K_{Ru} in RuSi (space group Pm-3m) was studied in r²SCAN (remark: not checked against measurements; may not be converged with the cell's size), where its solution energy (against bulk K and bulk Ru) equals 8.22 eV.
The etch step *TiCl2 + *O + HF(g) + HF(g) → *TiCl2-F + *O-H + HF(g), where F is shared with Ti (HF splitting its H-F bond over TiCl2 and O, with a second HF as the proton's relay) on TiO2(110) (rutile, chlorinated, terminal Cl: 2.6 nm⁻², bridging Cl: 2.6 nm⁻²) (initial-state bond distances from one Ti at the site: 1.83, 1.84, 1.96 and 2.01 Å to O, 2.47 and 2.50 Å to Cl, surface cell of 1.15 nm²) was studied in r2SCAN+rVV10 (remark: not checked against measurements; a barrierless path may exist; a higher saddle may lie on the way; includes the strain of a crowded layer; sensitive to the slab's thickness; the barrier may be largely the molecule's release from another site; the saddle covers only a later part of the step), where its activation barrier (from the adsorbed state) equals 1.69 eV and its transition-state energy (relative to the separated reactants) equals -0.28 eV.
Within HSE, the Si_{Zr}–Ca_{Zr} pair in monoclinic ZrO2 (charge -1, spin 1/2, about C1 symmetry, nucleus: Ca with 7 O at 2.19 to 2.61 Å, part of the defect, 4.69 Å from the atom with the most spin) (remark: this charge is never the stable one; the isotropic part lacks core polarization) is found to have a principal ⁴³Ca hyperfine value (smallest in size) of -0.57 MHz, a principal ⁴³Ca hyperfine value (middle in size) of -0.59 MHz and a principal ⁴³Ca hyperfine value (largest in size) of -2.29 MHz.
an isolated Mn adatom on W(110) under 3% biaxial compressive strain was studied in transition-state theory on PBEsol with r2SCAN+rVV10's prefactor (remark: not checked against measurements), where its rate per path of hopping in the easiest direction (25 °C) equals 260000 s⁻¹, its rate per path of hopping in the easiest direction (100 °C) equals 6.6e+06 s⁻¹, its rate per path of hopping in the easiest direction (250 °C) equals 2.6e+08 s⁻¹ and its rate per path of hopping in the easiest direction (400 °C) equals 2e+09 s⁻¹.
a single Fe adatom on Pt(100) was studied in transition-state theory on PBEsol with r2SCAN+rVV10's prefactor (remark: the same calculation in r2SCAN+rVV10 missed its lab check on barriers; the prefactor is assumed, and may be tenfold off), where its rate per path of exchange with a surface atom (25 °C) equals 5.0 s⁻¹, its rate per path of exchange with a surface atom (100 °C) equals 1300 s⁻¹, its rate per path of exchange with a surface atom (250 °C) equals 690000 s⁻¹ and its rate per path of exchange with a surface atom (400 °C) equals 2.3e+07 s⁻¹.
the C54-TiSi2(111) surface step SiH4(a) → SiH3(a) + H(a) (Si-terminated, 10.3 CH3/nm² preadsorbed) (cell cross-section 1.36 nm^2) was studied in optB88-vdW//rev-vdW-DF2 (remark: the same calculation in rev-vdW-DF2 missed its lab check on clean surfaces' barriers; the layer has a lower arrangement that the search missed; the surface itself rearranges; may include a further rebuilding of the surface), where its energy of the transition state relative to the gas-phase reactant equals 0.69 eV.
Within GGA-PBEsol, the band of the Si-O stretch of OH bonded to Hf and Si (mixed with the torsion of OH bonded to Si; 2 modes per cell) at the reacting site before the step Hf-O-H* + ZnEt2 → Hf-O-ZnEt* + C2H6 (earlier: HfCl4 binds at O-H and loses Cl as HCl, then H2O replaces the grafted group's Cl with OH, releasing HCl (three times)) on α-cristobalite SiO2(101) with a single-silanol density of 4.9 nm⁻² (supercell cross-section 1.6 nm²) (remark: such values missed their lab check in r2SCAN+rVV10) is found to have a harmonic wavenumber (intensity-weighted mean) of 844 cm-1.
Within G0W0@ωB97X-D3(BJ)//ωB97X-D3(BJ), gaseous P(NMe2)3 (name: tris(dimethylamino)phosphine) (remark: not checked against measurements) is found to have a binding energy of occupied level 18 (counted from the highest, with levels of like energy grouped) of 20.3 eV, a binding energy of occupied level 19 (counted from the highest, with levels of like energy grouped) of 22.0 eV, a binding energy of occupied level 20 (counted from the highest, with levels of like energy grouped) of 22.8 eV, a binding energy of occupied level 21 (counted from the highest, with levels of like energy grouped) of 27.5 eV and a binding energy of occupied level 22 (counted from the highest, with levels of like energy grouped) of 28.5 eV.
Within TASK, a near-interface oxygen vacancy at SiO2/4H-SiC(1-100) (interface 1, depth 1.3 Å into a-SiO2, 2 silicon neighbors) (remark: one site in one model; one charge is only metastable; its rebonding leaves an atom further out short of a bond; not converged with the cell's size; the same calculation in HSE06 missed its lab check) is found to have a transition level above valence band of 4H-SiC (+2/0) of -0.61 eV.
Within HSE06 ΔSCF on r2SCAN+rVV10 geometries, a surface O atom (bonded to 3 La, and to Al of the adsorbate; 0.8 Å below the adsorbate-free surface's top heavy atom) beside the adsorbed product of the step O-AlMe2* + H2O → O-AlMe(OH)* + CH4 (earlier: AlMe3 monomer binds at O-H and loses Me as CH4) on hydroxylated hexagonal La2O3(0001) (10.0 OH/nm²) (surface concentration Γ = 0.83 nm⁻²) (remark: its lab check passed, but had no case like this; one of several forms of this termination; the surface is metastable, as it has a lower form; the product may have lower forms; a little less sure, as it converged slowly) is found to have a core-level O 1s binding energy (from the vacuum level of the adsorbate-free surface, calibrated to one measured line) of 532.83 eV.
Within r²SCAN, Mn_{Ta} in Ta (space group P42/mnm) (energetically preferred site among the inequivalent ones) (remark: not checked against measurements) is found to have a solution energy (against bulk Mn) of -0.03 eV.
Within r2SCAN+rVV10, GaN in the flat-layer P6_3/mmc-type hexagonal structure (planarity imposed), with Li on 8.33% and P on 8.33% of cation sites (0 GPa, Ga40Li4P4N48 quasirandom supercell, single configuration) is found to have an effective coordination number of Ga of 3.7, a mean bond length of Ga of 1.947 Å, an effective coordination number of Li of 3.6, a mean bond length of Li of 2.013 Å, an effective coordination number of P of 3.8 and a mean bond length of P of 1.704 Å.
Within HSE, the Sn_{Hf}–Si_{Hf} pair in monoclinic HfO2 (charge +1, spin 1/2, about C1 symmetry, nucleus: Hf with 7 O at 2.02 to 2.31 Å, 2.14 Å from the atom with the most spin) (remark: the isotropic part lacks core polarization) is found to have a principal ¹⁷⁷Hf hyperfine value (smallest in size) of -13.7 MHz, a principal ¹⁷⁷Hf hyperfine value (middle in size) of -13.9 MHz and a principal ¹⁷⁷Hf hyperfine value (largest in size) of -14.8 MHz.
Within r2SCAN+rVV10, the etch step CH3F(g) → CH3 (on 1 S) + F (on 1 Zn) (CH3F breaking its C-F bond) on clean ZnS(110) in the B3 (zinc-blende) structure (1.22 nm^2 surface supercell) is found to have a F-C distance at the transition state (a bond that the reaction breaks) of 1.92 Å and a lower bound on the transition state's imaginary frequency of 464 cm-1.
Pd_{i} diffusion in Ni2Si (space group Pnma) (b is the shortest and c the longest lattice vector) was studied in optB86b-vdW on r2SCAN geometries (remark: not checked against measurements; the whole cell distorts, so it may depend on the cell's size), where its migration barrier (along [010]) equals 1.32 eV, its migration barrier (in all three dimensions) equals 1.38 eV and its solution energy at the highest saddle (against bulk Pd) equals 4.20 eV.
Within r2SCAN+rVV10 with HSE06 band edges, Ni_{Mg} in ordered Mg0.75Cd0.25Te (space group P-43m) (alloy with an ordered atomic arrangement) (remark: such peaks were too low in GaN; this method missed its lab check on levels) is found to have an emission peak if radiative (hole capture at charge -1) of 1.64 eV.
Cd on Ga's site next to a vacancy of Ga in wurtzite GaN (space group P63mc) (net spin 1 μB at charge +1 and 0 μB at charge 0) was studied in DD-r2SCAN (remark: the same atoms are lower as another defect), where its transition level above valence band (+1/0) equals 1.35 eV and its transition level below conduction band (+1/0) equals 2.34 eV.
Within r2SCAN ΔSCF on r2SCAN+rVV10 geometries, a surface N atom (bonded to H and 2 Si; 0.3 Å below the adsorbate-free surface's top heavy atom; one of 2 alike) beside reacted SiH3(NiPr2) (split into C6H14NSi (on N and Si), H (on Si) and 2 × H (on N)) on clean β-Si3N4(0001) slab (surface concentration Γ = 0.67 nm⁻²) (remark: its lab check passed, but had no case like this; the surface is metastable, as it has a lower form; other products may be lower) is found to have a core-level N 1s binding energy (from the vacuum level of the adsorbate-free surface, calibrated to one measured line) of 403.17 eV, a core-level N 1s binding-energy shift (relative to the substrate's own line) of 0.53 eV, an initial-state part of the N 1s shift (relative to the substrate's own line) of 0.07 eV and a final-state (screening) part of the N 1s shift (relative to the substrate's own line) of 0.46 eV.
Within r²SCAN, the C_{Ge}–Bi_{Ge} pair in alpha-Ge (at the experimental lattice parameters, charge state +1, C_3v symmetry) is found to have a mean distance from C to 3 Ge neighbours (for the defect's C, 64-site cell, one k-point) of 2.083 Å and a net spin moment of 0 μB.
Within rev-vdW-DF2, Si3H8* → SiH3SiH2SiH2* + H* on Co/Si-terminated CoSi(100) with 3.4 preadsorbed CO per nm² (cell cross-section 1.17 nm^2) (remark: not checked against measurements; it may split as it lands; an adsorbate has partly split) is found to have a reaction energy (each species adsorbed separately) of -0.71 eV.
the gas-phase abstraction Co(tmeda)Cl2 + NH2 → Co(CH3N(CH2)CH2CH2N(CH3)CH3)Cl2 + NH3 (tmeda: tetramethylethylenediamine) was studied in ωB97X-D3(BJ), where its N-H distance (new bond in the second product) equals 1.01 Å, its N-H Mayer bond order (new bond in the second product) equals 1.00 and its Hirshfeld charge on the N in the second product equals -0.33 e.
A surface Mg atom (bonded to 5 O, and to O of the adsorbate; 0.1 Å above the adsorbate-free surface's top heavy atom; one of 4 alike) beside intact adsorbed Ti(OiPr)4 on bare MgO(100) (coverage 0.57 per nm²) was studied in r2SCAN+rVV10, where its shortest bond length Mg-O equals 2.01 Å, its longest bond length Mg-O equals 2.24 Å and its bond length Mg-O (to the adsorbate) equals 2.19 Å.
Within HSE, the W_{Hf}–Al_{Hf} pair in ordered Hf0.5Zr0.5O2 (space group Pc) (polar orthorhombic phase, Hf and Zr in alternate (001) planes, charge 0, spin 1/2, about C1 symmetry, nucleus: W with 7 O at 1.89 to 2.29 Å, part of the defect and with the most spin) (remark: transition-metal guests' couplings missed their lab check; the orbital term is left out, and may be large; the isotropic part lacks core polarization; in a test radical the isotropic part was over 25% off the all-electron value) is found to have an axial ¹⁸³W hyperfine coupling b (A∥ = a + 2b) of -35.7 MHz.
Within r²SCAN, a Ga atom (bonded to 4 O; 3.89 Å from the defect) at interstitial H (charge -1; as H on metal; nearest metals Ga at 1.5 Å, Zn at 2.1 Å, Ga at 2.5 Å, Ga at 2.8 Å and Ga at 2.9 Å) in amorphous Ga-Zn oxide (Ga:Zn = 5:1) (remark: such values missed their lab check; a learned potential made the glass; usually not the lowest form at this charge; the sign means little, as η is near 1) is found to have a quadrupole coupling C_Q of ⁷¹Ga of 20.9 MHz and a field-gradient asymmetry η of 0.91.
Within r2SCAN ΔSCF, the O atom (of those within 4 Å) whose 1s level changes most at an O vacancy holding one H (charge -1; with two electrons trapped on metals) in amorphous Ga-Zn-O with Ga:Zn = 2:1 (remark: not checked against measurements; a learned potential made the glass; some sites may ionize in a larger cell; some sites include a lasting rearrangement of the glass) is found to have a scatter (1σ) of the core-level O 1s binding-energy shift (over 26 sites) of 0.40 eV.
Within r²SCAN, S_{i} in Mo2C (space group Pbcn) (most stable site, S replaces C and kicks it off its lattice site, S bonded to 6 Mo, displaced C off-lattice) is found to have a shortest S-Mo distance of 2.28 Å and a distance of S from the nearest ideal C site (a vacated one) of 0.02 Å.
Within r²SCAN, an extra Ni atom in organosilicate glass (SiCOH) with one methyl group to each Si (for q = +2, averaged over cells with only the lowest-energy site of each counted) (remark: the glass is a bond-switching model) is found to have a Bader charge of Ni of 1.35 e and a net spin moment of 2 μB.
Within ωB97M-V/SMD//B3LYP-D4, Si nitride Si-N bond cleavage by OH⁻ (SiF3-NHSiH3 cluster, aqueous phase) (plus 2 explicit H2O, etchant conc. 1 M, proceeding associatively) (remark: this method missed its lab check; ωB97M-V's Si-N barriers are far below those from measured etch rates) is found to have a gas-phase electronic part of the Gibbs energy barrier at 25 °C of 89.5 kJ/mol, a continuum solvation part of the Gibbs energy barrier at 25 °C of -12.8 kJ/mol, a zero-point part of the Gibbs energy barrier at 25 °C of -12.8 kJ/mol, a thermal enthalpy part of the Gibbs energy barrier at 25 °C of -1.7 kJ/mol and an entropic (-TΔS) part of the Gibbs energy barrier at 25 °C of 1.5 kJ/mol.
Within RPBE//rev-vdW-DF2, CH3OH adsorbed on Ru(0001) already carrying 5.9 C2H5 adsorbates per square nanometre (cell cross-section 1.02 nm^2) (remark: the same calculation in rev-vdW-DF2 missed its lab check on clean surfaces) is found to have an adsorption energy (negative if bound) of 0.19 eV.
Within HISS, interstitial H near the orthorhombic Hf0.5Zr0.5O2(100)/amorphous SiO2 interface (host a-SiO2, depth from interface 1: 6.4 Å, bonded neighbors: 1 O at q = +1, 1 Si at q = -1) (remark: one site in one model; shallow levels aren't counted; its depth differs with its charge) is found to have a stable charge with the Fermi level at the VBM of orthorhombic Hf0.5Zr0.5O2 of 1 e and a stable charge with the Fermi level at the CBM of orthorhombic Hf0.5Zr0.5O2 of -1 e.
O vacancy in a-In2O3 (180-atom supercell, sample 2) was studied in DD-PBE0 + transition-state theory with r2SCAN prefactors (remark: a learned potential made the glass; not checked against measurements; corrected for the glass's own relaxation), where its log10 of the defect's diffusivity in cm²/s (charge +2, at 100 °C) equals -18.5, its log10 of the defect's diffusivity in cm²/s (charge +2, at 200 °C) equals -14.8, its log10 of the defect's diffusivity in cm²/s (charge +2, at 300 °C) equals -12.3 and its log10 of the defect's diffusivity in cm²/s (charge +2, at 400 °C) equals -10.6.
Within HSE06 on r2SCAN geometries, an O atom (bonded to 4 Zn; 3.85 Å from the defect) at interstitial H (charge -1; as a hydroxyl; nearest metals Ga at 2.3 Å, Zn at 2.6 Å, Zn at 2.7 Å, Ga at 2.7 Å and Ga at 3.4 Å) in amorphous Ga-Zn-O with Ga:Zn = 1:5 (remark: such values missed their lab check; a learned potential made the glass; metals trap two of the electrons, and in HSE06 such forms are almost never as stable as charge +1) is found to have a quadrupole coupling C_Q of ¹⁷O of -2.55 MHz.